{"formula": "GeSi2N4", "sg": "Pm", "xc": "DFT-PBEsol", "lattice parameter along the a axis [Å]": 7.782, "length of lattice vector b [Å]": 2.978, "cell parameter along the c axis [Å]": 7.798, "theoretical density [g/cm^3]": 3.912, "mean nearest-neighbour distance [Å]": 1.761, "β (conventional cell) [°]": 119.8}
{"formula": "rhombohedral BaFe2HfO6", "sg": "R3, no. 146", "case": "biaxially strained by +1% in the (10-10) plane", "xc": "SevenNet-l3i5 (machine-learned potential)", "atomic volume [Å^3/atom]": 13.1}